Calculated properties

Calculations on triclinic MnAsSe<sub>2</sub>S<sub>2</sub> (P-1) with PBEsol+DMFT yield a long-time d-shell moment in the paramagnet (maximum over sites) of 2.684 μB and a maximum equal-time d-shell moment of 3.023 μB.
With DFT (PBEsol), we obtain for tetragonal TiWRu<sub>3</sub>Co<sub>3</sub> (P-4m2) a near-Fermi-level density of states (DOS, window half-width ≈ 0.4 eV) of 1.103 states/eV per atom.
Calculations on Re substituting for Si in zinc-blende SiGe (F-43m) (1 in 27) with vdW-DF-cx yield a theoretical largest energy gap near the Fermi level of 0.234 eV and a theoretical gap between the highest occupied and lowest unoccupied levels of 0.000 eV. In the lab, Si0.5Ge0.5 (alloy, amorphous) shows an optical gap of 1.43 eV (film, hydrogenated a-Si,Ge:H, about 50 at.% Ge, magnetron sputtered, Tauc plot).
Calculations on rhombohedral ordered Cs<sub>0.75</sub>Rb<sub>0.25</sub>ScS<sub>2</sub> (R3m) with WC (remark: doubtful: it includes the strain energy of another functional's geometry) yield an enthalpy of formation of -1.96 eV atom⁻¹.
With r²SCAN+D4, we obtain for the (10-10) surface of MgIn2P2 (P63/mmc) (10.2 Å film) an E<sub>surf</sub> of 1.34 J/m2.
With hybrid DFT (HSE06), we obtain for a (100)-oriented surface of tetragonal ZnIn<sub>2</sub>SnSb<sub>4</sub> (I-42m) (d<sub>slab</sub> = 6.4 Å) a theoretical minimum direct energy gap of 0.645 eV.
With DFT (r2SCAN), we obtain for tetragonal Zr<sub>4</sub>NiP (P4/mcc) an enthalpy of formation of -0.71 eV atom⁻¹.
Calculations on the (11-20) surface of MgScCu2Ga2 (P-3m1) (6.4 Å film) with PET-OMat-S (machine-learned potential) yield an E<sub>surf</sub> of 1.29 J/m2.
With DFT (LDA), we obtain for In substituting for Ge (next to 4 Ge) in Ge3Si (Pmm2) (1 in 24) (remark: doubtful: it includes the strain energy of another functional's geometry) a ΔE<sub>sub</sub> of 0.61 eV.
With PET-OMAD-S (machine-learned potential), we obtain for rhombohedral In<sub>6</sub>NP<sub>4</sub>As (R3) a polycrystalline shear modulus in the Voigt-Reuss-Hill approximation of 30.21 GPa, a Young's modulus E in the Hill approximation of 78.88 GPa, a C<sub>11</sub> of 111.9 GPa, a C<sub>12</sub> of 52.51 GPa, a C<sub>13</sub> of 37.82 GPa and a C<sub>33</sub> of 129.1 GPa.
With r²SCAN+D3(BJ)-ATM, we obtain for a Pt substitutional on Cu (Pt<sub>Cu</sub>) in tetragonal Rh<sub>4</sub>CuZnGa<sub>2</sub> (P4/mmm) (1/4 substitution) a ΔE<sub>sub</sub> of 0.66 eV.
With optB88-vdW, we obtain for Cu2Hg4Al2Te3Se5 (Pm) (remark: doubtful: it includes the strain energy of another functional's geometry) an enthalpy of formation of -0.36 eV atom⁻¹.
With vdW-DF3-opt1, we obtain for a thin (101)-oriented layer of Nb<sub>8</sub>Ru (approximately 9 Å thick, {310} in cubic notation) a theoretical band gap of 0.00 eV.
Calculations on orthorhombic H<sub>4</sub>Hg<sub>2</sub>N<sub>2</sub>BrCl (Pmm2) with DFT (LDA) (remark: doubtful: it includes the strain energy of another functional's geometry) yield an enthalpy of formation of -0.54 eV atom⁻¹.
Calculations on cubic Pd<sub>3</sub>PtIn<sub>4</sub> (Im-3m) with DFT (r2SCAN) yield a near-Fermi-level density of states (DOS, window half-width ≈ 0.4 eV) of 0.311 states/eV per atom and an enthalpy of mixing ΔH<sub>mix</sub> from the Pm-3m end members PdIn and PtIn of -5.534 meV atom⁻¹.
Calculations on orthorhombic WCoPt (Imm2) with r²SCAN+rVV10 (remark: doubtful: it includes the strain energy of another functional's geometry) yield an enthalpy of formation of -0.06 eV atom⁻¹.
With LAK, we obtain for TiVN (Cmmm) a near-Fermi-level density of states (DOS, window half-width ≈ 0.4 eV) of 0.690 states/eV per atom.
Calculations on a neutral C vacancy (5-fold site) in Hf6C5 (R-3m) (33-atom cell) with HSE12s yield a near-Fermi-level density of states (DOS, window half-width ≈ 0.4 eV) of 0.286 states/eV per atom.
With r²SCAN+D3(BJ), we obtain for a neutral N-site vacancy (V<sub>N</sub>) (next to 3 In, 2 Sc and 1 Y) in monoclinic YScIn<sub>2</sub>N<sub>4</sub> (P2/m) (32-atom supercell, elemental reference states) (remark: doubtful: it includes the strain energy of another functional's geometry) an energy of formation of 3.10 eV.
Calculations on a W substitutional on Zr (W<sub>Zr</sub>) in cubic Sr<sub>2</sub>ZrAlO<sub>6</sub> (Fm-3m) (1/4 substitution) with WC (remark: doubtful: it includes the strain energy of another functional's geometry) yield a ΔE<sub>sub</sub> of -0.86 eV.
With rVV10, we obtain for a sheet of Hf3Zr2S4Se6 (Cm) (2 layers) a hole effective mass (harmonic mean over directions) of 0.207 m_e.
Calculations on Ba substituting for Rb in CsRbOsO4 (I-4) (1 in 4) with DFT (PBEsol) yield a net spin magnetisation per cell of 0.998 μB and a maximum site-projected spin moment of 0.097 μB.
With PET-OMat-S (machine-learned potential), we obtain for a (11-20)-oriented surface of rhombohedral CoCu (R-3m) (d<sub>slab</sub> = 6.2 Å) an E<sub>surf</sub> of 2.09 J/m2.
Calculations on triclinic HMnCl<sub>3</sub> (P-1) with DFT (r2SCAN) (remark: not the ground state) yield a maximum site-projected spin moment of 4.536 μB.